Simulation summary

Formula, Space group, Case, Method, Remark, Result
Na2Te3Mo3O16, C2, -, r2SCAN, -, lattice parameter along the a axis 10.38 Å; unit-cell edge length b 11.28 Å; lattice parameter c 7.304 Å
Hf2ZrNbN4, P-6m2, -, r2SCAN, -, density of electronic states g(E) within roughly 0.4 eV on either side of the Fermi level 0.333 states/eV per atom
ordered In0.6Al0.4P0.4As0.6, Imm2, -, PBEsol, -, volume 24.8 Å³ per atom
Ni7W, P-6m2, "Pt at the Ni position (site 2 of 3), 1 out of 21", r2SCAN, -, density of electronic states g(E) within roughly 0.4 eV on either side of the Fermi level 1.217 states/eV per atom
Bi2MnMgS4Br2(010) slab, C2/m, 7.8 Å thick film, r2SCAN, not the ground state, magnetic moment per atom 0.50 Bohr magnetons per atom
Zn2Ca3Ge4, C2/m, -, vdW-DF3-opt1, doubtful: it includes the strain energy of another functional's geometry, formation energy from the elements -0.55 eV/atom
Ti2V2O7, C2/m, -, r2SCAN, -, largest local magnetic moment (spin contribution) 1.628 Bohr magnetons
HfWSi2C4, P3m1, -, r2SCAN+SOC, -, density of electronic states g(E) within roughly 0.4 eV on either side of the Fermi level 0.331 states/eV per atom
In15Ga9Te12AsSe11, P31m, -, LDA, doubtful, largest local magnetic moment (spin contribution) 0.070 Bohr magnetons
WSb2S, C2/m, -, PBEsol, -, volume 23.3 Å³ per atom
WK2O3S, P-1, "Sb at the S position, 1 out of 4", r2SCAN+D3(BJ), -, energy of substitution 3.71 eV
MnLi2Br5, Cm, "Sn at the Mn position, 1 out of 4", r2SCAN, -, energy of substitution 0.88 eV
Fe7GaN2, Fm-3m, "neutral N vacancy, 40-atom cell, from the pure elements", SCAN+rVV10, doubtful: it includes the strain energy of another functional's geometry, formation energy E_f 1.20 eV
Mn5Ti6ZrSc4P8, Cmm2, -, r2SCAN+rVV10, doubtful, density of electronic states g(E) within roughly 0.4 eV on either side of the Fermi level 0.553 states/eV per atom; spin polarization P close to the Fermi level 13.42 %; largest local magnetic moment (spin contribution) 3.875 Bohr magnetons
Ir5Mn, -, "(010)-oriented film, around 11 Å in thickness", HSE06, doubtful, WF 5.34 eV
Hf4O, C2/c, "Ta at the Hf position (14-fold site), 1 out of 24", PET-MAD-S 1.6 (machine-learned potential), -, energy of substitution 0.67 eV
Zn2MgO3, Pm, "Cd at the Zn position (site 4 of 4), 1 out of 16", PBEsol, -, energy of substitution 1.07 eV
As2Se3, C2/m, "two-dimensional structure, 2L", r2SCAN+D3(BJ), -, conduction band minimum below the vacuum level 4.40 eV
TaTe4I, P-1, "two-dimensional structure, 1-layer slab", LDA, -, VBM depth below vacuum 5.17 eV
Ta2W2Ru, I4/mmm, "neutral W vacancy, 25-atom cell, from the pure elements", HSE06, doubtful: it includes the strain energy of another functional's geometry, formation energy E_f 3.65 eV
PbCs2Cl6(10-10) slab, P-3m1, 18.9 Å thick film, N12, -, calculated band gap 1.62 eV
ordered AgCl0.75Br0.25, I-42m, -, MS-B86bl, -, calculated largest energy gap near the Fermi level 1.555 eV; calculated ε(lowest unoccupied) − ε(highest occupied) 1.555 eV
BaFeCoP2, I-4m2, -, rev-vdW-DF2, -, density of electronic states g(E) within roughly 0.4 eV on either side of the Fermi level 0.577 states/eV per atom
MnP-type IrSi(010) slab, -, 6.5 Å thick film, LDA, -, calculated band gap 0.00 eV
ordered In0.8Ga0.2As(100) slab, I-4, 9.5 Å thick film, r2SCAN, -, conduction band minimum below the vacuum level 3.80 eV
tetragonal WBaO4(001) slab, -, 6.3 Å thick film, LDA, -, conduction band minimum below the vacuum level 2.55 eV
BiCu3S4, Pmn21, -, PET-OMAD-S (machine-learned potential), without LO-TO splitting, maximum zone-center phonon frequency (no LO-TO splitting) 310 1/cm
AlNaPO4F, C2/c, "Ge at the P position, 1 out of 4", r2SCAN, -, energy of substitution 5.39 eV
NaSbSeS, P2/m, -, HSE06+BSE, -, optical transition energy (median) 3.283 eV
TiCo2Al2, I4mm, -, r2SCAN, -, density of electronic states g(E) within roughly 0.2 eV on either side of the Fermi level 0.685 states/eV per atom
Ti2Ag, I4/mmm, "(101) surface, 8.4 Å film", LDA, -, density of electronic states g(E) within roughly 0.2 eV on either side of the Fermi level 1.273 states/eV per atom
Hg2Zn2STe3, Cm, "Sb substituting for Zn (next to 4 Te), 1 in 8", HSE06, -, calculated ε(lowest unoccupied) − ε(highest occupied) 0.000 eV